Calculated properties

Compound & Space group & Case & Theory & Remark & Result \\
\hline
α-cristobalite SiO2(101) with 4.9 single silanols per nm² & - & band of the rock of CH3 bonded to Mo (mixed with the Mo-C stretch of CH3 bonded to Mo; the lower in wavenumber of 2 such; one mode per cell) at the reacting site after the step O-MoCl4* + AlMe3 → O-MoMeCl3* + AlMe2Cl (earlier: MoCl5 binds at O-H and loses Cl as HCl), 1.6 nm² cell & r2SCAN+rVV10 & the product may have lower forms & share of the named motion in the band 71 % \\
cubic Ni$_{3}$Al & Pm$\bar{3}$m & L1_2 phase, under uniaxial tensile stress along [100] & GGA-PBEsol & past the first instability in PBEsol & true tensile stress (at 27.5% tensile strain) 37.4 GPa; true tensile stress (at 30% tensile strain) 38.7 GPa; true tensile stress (at 32.5% tensile strain) 39.3 GPa; true tensile stress (at 35% tensile strain) 39.7 GPa; true tensile stress (at 37.5% tensile strain) 39.4 GPa; true tensile stress (at 40% tensile strain) 38.8 GPa \\
cubic BAs & - & nearest-neighbor $\mathrm{La_{B}}$–$\mathrm{V_{B}}$ pair, at the lowest point of the migration energy curve & HSE & not checked against measurements & lowest principal value of the elastic dipole (positive if it expands the crystal) (charge -3, Fermi level at the valence band top) 9.2 eV; middle principal value of the elastic dipole (positive if it expands the crystal) (charge -3, Fermi level at the valence band top) 34.0 eV; highest principal value of the elastic dipole (positive if it expands the crystal) (charge -3, Fermi level at the valence band top) 34.2 eV \\
(Pb, Ta) co-doped anatase TiO$_{2}$ (1 Pb_Ti + 2 Ta_Ti in 16 f.u.) & - & most stable of the configurations tested, unstressed, P1 space group, axes in the ideal anatase setting with a ≤ b & r2SCAN+rVV10 & not checked against measurements & lattice constant a 3.791 Å; lattice constant b 3.800 Å; lattice constant c 10.131 Å; volume per formula unit 36.49 Å³; largest deviation of a cell angle from 90° 0.3 degrees \\
conversion of one MoCl$_{4}$(g) with 2 BH$_{3}$(g) to Mo(s), releasing 2 BHCl$_{2}$(g) and 2 H$_{2}$(g) & - & - & ωB97M-V with measured sublimation enthalpies & this method missed its lab check & reaction enthalpy at 298 K -3.93 eV \\
O vacancy near the interface in HfO$_{2}$/SiO$_{2}$/Si(001) & - & interface 3 (2nd SiO$_{2}$/HfO$_{2}$) + 0.1 Å into a-HfO$_{2}$, site bonded to 2 Hf plus 1 Si & HSE & one site in one model; a metastable level; a lower structure may be missing; this method missed its lab check; includes rebonding & mass-weighted displacement ΔQ between the charge states (+2/+1) 6.7 amu^½ Å \\
rearranged form of amorphous HfO2 with F, then modified (added HF: 5.0 per nm²) & - & recoil ejection of HF from the surface, center-of-mass impulse on HF along the outward normal, with its F atom 2.49 Å below the highest atom and 1 F-Hf bond to the substrate, cell area 1.19 nm², T = 0 K & PBEsol on r2SCAN geometries & not checked against measurements; a learned potential made the glass & frozen-atom removal energy (to take neutral HF far away with every atom frozen) 1.77 eV \\
InGaZnO$_{4}$ in the amorphous phase & - & In atom (bonded to 5 O; to 6 O without the defect; 2.57 Å from the defect) at an O vacancy holding one H (charge -1; as H on metal; the missing O was bonded to 2 In and 2 Zn; nearest metals Zn at 1.8 Å, Zn at 2.0 Å, In at 2.1 Å, In at 2.6 Å and Zn at 3.8 Å) & r²SCAN & not checked against measurements; a learned potential made the glass; it may ionize in a larger cell; metals trap two of the electrons, and in HSE06 such forms are almost never as stable as charge +1; without the cell's charged background, about 0.2 eV higher per unit of positive charge; with the core hole its sign may differ & initial-state In 1s binding-energy shift (relative to its element's mean in the defect-free film) -0.17 eV; initial-state In 1s binding-energy shift (relative to the same atom without the defect) 0.41 eV \\
amorphous In-Zn-O with In:Zn = 1:3 & - & H atom (of a hydroxyl; nearest O at 0.977 and 1.93 Å; its O has Zn at 2.03 Å (which has 5 O), Zn at 2.19 Å (3 O), Zn at 2.19 Å (5 O)) at interstitial H (charge -1; as a hydroxyl; nearest metals Zn at 2.5 Å, Zn at 2.6 Å, Zn at 2.7 Å, Zn at 2.7 Å and Zn at 2.8 Å) & HSE06 on r2SCAN geometries & such values missed their lab check, which had only other elements; a learned potential made the glass; it may ionize in a larger cell; metals trap two of the electrons, and in HSE06 such forms are almost never as stable as charge +1; includes a lasting rearrangement of the glass & quadrupole coupling C_Q of ²H 0.259 MHz; field-gradient asymmetry η 0.05 \\
clean β-Si$_{3}$N$_{4}$(0001) surface & - & surface N atom (bonded to 2 Si, and to Pt of the adsorbate; 0.3 Å below the adsorbate-free surface's top heavy atom) beside reacted Pt(MeCp)Me3 (split into C9H15Pt (on N and Si) and H (on N)), areal coverage of 0.67 per square nanometer & PBEsol ΔSCF on r2SCAN+rVV10 geometries & its lab check passed, but had no case like this; the surface is metastable, as it has a lower form; other products may be lower & core-level N 1s binding energy (from the vacuum level of the adsorbate-free surface, calibrated to one measured line) 401.98 eV; core-level N 1s binding-energy shift (relative to the substrate's own line) -0.83 eV \\
diamond-cubic Ge & Fd$\bar{3}$m & $\mathrm{Ir_{Ge}}$, RTA solution at 300 K, charge-neutral centers with 1 unpaired electron, N$_{def}$ = 1×10^20 cm^-3 & HSE06 (partly with r2SCAN force constants) + T-matrix and Boltzmann transport & the same calculation in r2SCAN missed its lab check; leaves out scattering by the defect's spin or reorientation; from a small supercell, whose images affect the defect strongly & phonon frequency (below which 50% of the heat is carried) 0.98 THz; phonon mean free path (below which 50% of the heat is carried) 480 nm \\
amorphous In-Ga-Zn oxide (In:Ga:Zn = 1:1:4) & - & O atom (bonded to 1 In and 3 Zn; 3.83 Å from the defect) at interstitial H (charge +1; as a hydroxyl; nearest metals Zn at 2.3 Å, Ga at 2.6 Å, Ga at 2.7 Å, In at 2.9 Å and Zn at 2.9 Å) & r²SCAN & not checked against measurements; a learned potential made the glass; without the cell's charged background, about 0.2 eV higher per unit of positive charge; with the core hole its sign may differ & initial-state O 1s binding-energy shift (relative to its element's mean in the defect-free film) -0.05 eV; initial-state O 1s binding-energy shift (relative to the same atom without the defect) 0.04 eV \\
bare wurtzite ZnO(10$\bar{1}$0) & - & ordered monolayer of the thiol C12H23F3S (R-SH → RS* + H*, R = 12,12,12-trifluorododecyl, H* on a surface anion), coverage 2.39 molecules nm⁻², 2 per surface cell & rev-vdW-DF2 & this kind of calculation missed its lab check; such tilts were far too large & mean tilt of the tails from the surface normal 64 degrees \\
cleavage of adsorbed N$_{2}$H$_{4}$ into 2 surface-bound NH$_{2}$ fragments on the (211) surface of rhodium already carrying 1.7 acetylacetonate groups per square nanometer & - & 1.78 nm² cell, acac: acetylacetonate & RPBE//rev-vdW-DF2 & - & activation barrier from the adsorbed reactant 0.31 eV; reverse activation barrier from the separately adsorbed products 2.38 eV \\
amorphous In-Ga-Zn oxide (In:Ga:Zn = 2:1:3) & - & O atom (bonded to 1 In and 4 Zn; 2.81 Å from the defect) at interstitial H (charge -1; as a hydroxyl; nearest metals Zn at 2.3 Å, Zn at 2.4 Å, Zn at 2.5 Å, Zn at 2.6 Å and In at 2.8 Å) & r²SCAN & not checked against measurements; a learned potential made the glass; metals trap two of the electrons, and in HSE06 such forms are almost never as stable as charge +1; includes a lasting rearrangement of the glass; without the cell's charged background, about 0.2 eV higher per unit of positive charge; with the core hole its sign may differ & initial-state O 1s binding-energy shift (relative to its element's mean in the defect-free film) 0.16 eV; initial-state O 1s binding-energy shift (relative to the same atom without the defect) -0.61 eV \\
reaction Ni(iPr-amd)2* + H* → Ni(iPr-amd)* + HiPr-amd* on Al-terminated NiAl(100) & - & HiPr-amd: N,N'-diisopropylacetamidine, iPr-amd: N,N'-diisopropylacetamidinate & rev-vdW-DF2 & this method puts whole depositions too far uphill; an adsorbed state has a lower form, perhaps behind a barrier & reaction energy (each species adsorbed separately) -5.38 eV \\
corundum (Al$_{2}$O$_{3}$) & - & nearest-neighbor $\mathrm{Ga_{Al}}$–$\mathrm{Cu_{i}}$ pair, charge +3, spin 1, about C1 symmetry, nucleus: O with 1 Cu at 1.92 Å and 4 Al at 1.92 to 2.12 Å, 1.92 Å from the atom with the most spin & HSE & - & net p spin on the atom (in its PAW sphere) 0.139 electrons \\
tetragonal W$_{2}$N & I4$_{1}$/amd & $\mathrm{Nb_{i}}$ migration & r²SCAN & - & Bader charge of Nb (in the lowest state) 1.52 e; magnetic moment of Nb (in the lowest state) 0 μB; relaxation volume (in the lowest state) 33.6 Å³; shortest Nb-N distance (in the lowest state) 1.95 Å \\
cyclo[CH(CH$_{2}$CH$_{3}$)CH$_{2}$CH$_{2}$CH$_{2}$CH$_{2}$]_ads → cyclo[C(CH$_{2}$CH$_{3}$)CH$_{2}$CH$_{2}$CH$_{2}$CH$_{2}$]_ads + H_ads at the Al/Ru-terminated RuAl(110) surface & - & - & optB88-vdW//rev-vdW-DF2 & the same calculation in rev-vdW-DF2 missed its lab check & activation barrier from the adsorbed reactant 1.07 eV; energy of the transition state relative to the gas-phase reactant -0.02 eV \\
hafnon (HfSiO$_{4}$) & - & nearest-neighbor $\mathrm{P_{Si}}$–$\mathrm{Ti_{Hf}}$ pair, charge -2, spin 1/2, about C1 symmetry, nucleus: Ti with 7 O at 2.05 to 2.55 Å, part of the defect and with the most spin & HSE & not checked against measurements & quadrupole coupling eQVzz/h of ⁴⁷Ti -42.3 MHz; field-gradient asymmetry η 0.71 \\
Ge:V (Fd-3m, [V] = 3.4×10²⁰ cm⁻³, 0.781% of Ge sites) & - & periodic dopant array, charge state q = 0, cell fixed to the undoped r2SCAN lattice, local symmetry -43m & r²SCAN & not checked against measurements & mean nearest-neighbor distance of V 2.463 Å; displacement of V from the lattice site 0.00 Å; magnetic moment per dopant 2.38 μB; mean nearest-neighbor distance of the replaced atom in the undoped host 2.458 Å \\
the reaction Ta(CH3)3(NH)Cl2* → Ta(CH3)3Cl2* + NH* on N-terminated ε-TaN(10-11) & - & - & RPBE//rev-vdW-DF2 & no saddle, and the path may rise further & energy of the proposed path's top above the adsorbed reactant 1.85 eV \\
intact Si–Si bond near the interface between SiO$_{2}$ and relaxed Si$_{0.5}$Ge$_{0.5}$(001) & - & 0.7 Å into the Si0.5Ge0.5 from interface 2, total charge 0, reaction: Si-Si + H2O → Si-OH + H-Si & RPBE & one path at one site in one model; not checked against measurements & energy of the initial state relative to the neutral site alone and H2O in the gas 0.75 eV; energy of the transition state relative to the neutral site alone and H2O in the gas 2.37 eV; energy of the final state relative to the neutral site alone and H2O in the gas 1.04 eV \\
gaseous CoH2Cl & - & name: chlorodihydridocobalt & G0W0@ωB97X-D3(BJ)//ωB97X-D3(BJ) & not checked against measurements; a ground state's spin is unsure; a species has a lower, rearranged form & binding energy of occupied level 1 (counted from the highest, with levels of like energy grouped) 10.1 eV; binding energy of occupied level 2 (counted from the highest, with levels of like energy grouped) 10.2 eV; binding energy of occupied level 3 (counted from the highest, with levels of like energy grouped) 11.8 eV; binding energy of occupied level 4 (counted from the highest, with levels of like energy grouped) 11.9 eV; binding energy of occupied level 5 (counted from the highest, with levels of like energy grouped) 12.0 eV; binding energy of occupied level 6 (counted from the highest, with levels of like energy grouped) 12.6 eV \\
the gas-phase abstraction B(CH3)3 + CF3 → B(CH2)(CH3)2 + CHF3 & - & - & PBE0-D3(BJ)//ωB97X-D3(BJ) & the same calculation in ωB97M-V missed its lab check on activation energies & activation enthalpy at 298 K (from separated reactants, doublet path) 16.0 kJ/mol \\
clean β-Ga$_{2}$O$_{3}$(010) surface & - & surface O atom (bonded to H and 2 Ga; level with the adsorbate-free surface's top heavy atom) beside reacted HF (split into F (on Ga) and H (on O)), areal coverage of 0.73 per square nanometer & r2SCAN on r2SCAN+rVV10 geometries & the surface is metastable, as it has a lower form; other products may be lower & Bader charge of O (ground state) -1.31 e; Bader charge of O (with the core hole, counting its charge) -0.80 e \\
amorphous Ga-Zn-O with Ga:Zn = 2:1 & - & O atom (bonded to 2 Ga and 1 Zn at 1.85 to 2.00 Å), no defects, quench #3 & r²SCAN & such values missed their lab check; a learned potential made the glass & quadrupole coupling C_Q of ¹⁷O 5.23 MHz; field-gradient asymmetry η 0.68 \\
one gallium atom on free-standing monolayer 1H-WSe$_{2}$ with a vacancy of one tungsten and three of its selenium neighbours (cut from the upper face) & - & - & rev-vdW-DF2 on r2SCAN+rVV10 geometries & not checked against measurements; leaving the opening costs more & barrier to pass through the sheet from its deepest site 0.77 eV \\
Si(100)-(2×1), with one OH and one H on each dimer, and every OH on the same side of the row & - & Si atom (in a molecule with no bond to the surface; bonded to O and 3 C) of intact adsorbed SiMe3(OEt), coverage 0.85 per nm² & r2SCAN ΔSCF on r2SCAN+rVV10 geometries & its lab check passed, but had no case like this; the surface is metastable, as it has a lower form & core-level Si 2p3/2 binding energy (from the vacuum level of the adsorbate-free surface, calibrated to one measured line) 106.24 eV; core-level Si 2p3/2 binding-energy shift (relative to the substrate's own line) 2.67 eV; initial-state part of the Si 2p3/2 shift (relative to the substrate's own line) 0.55 eV; final-state (screening) part of the Si 2p3/2 shift (relative to the substrate's own line) 2.12 eV \\
InF$_{3}$(01$\bar{1}$2) facet & - & ligand transfer F* + Ga(NMe2)3 → NMe2* + GaF(NMe2)2, which hands NMe2 to a top In atom (originally bonded to 6 F), surface unit cell of 1.17 nm² & RPBE//r2SCAN+rVV10 & r2SCAN+rVV10 missed its lab check on barriers; a higher saddle may lie on the way; a lower path may exist; a structure isn't fully relaxed; its electronic state is in doubt; the product has a lower form; the saddle may be that of another motion & overall barrier (largest rise from any state to a later one, desorption included) 1.93 eV \\
gas-phase abstraction TaH3Cp2 + NH2 → TaH2Cp2 + NH3 & - & - & transition-state theory with Eckart tunneling on PW6B95-D3(BJ)//ωB97X-D3(BJ) & not checked against measurements; overstated, as the saddle lies below the reactants; strong spin-orbit coupling is left out & log10 of the rate constant in cm³ molecule⁻¹ s⁻¹ (100 °C, high-pressure limit) -11.0; log10 of the rate constant in cm³ molecule⁻¹ s⁻¹ (200 °C, high-pressure limit) -11.3; log10 of the rate constant in cm³ molecule⁻¹ s⁻¹ (300 °C, high-pressure limit) -11.5; log10 of the rate constant in cm³ molecule⁻¹ s⁻¹ (400 °C, high-pressure limit) -11.6 \\
monoclinic ZrO2 & P21/c & Al on Zr's site next to C on O's site, charge +2, spin 1/2, on the O site with 3 Zr at a mean 2.09 Å, about C1 symmetry, nucleus: C with 2 O at 1.34 to 1.38 Å, 1 Al at 1.94 Å and 1 Zr at 2.63 Å, part of the defect and with the most spin & r2SCAN on HSE06 geometries & - & net spin on the atom (in its Voronoi cell) 0.518 electrons \\